Calculated properties

Pd5Si2 (C2/c), at 8 GPa by PBEsol => DOS within ~0.4 eV of EF 0.323 states/eV per atom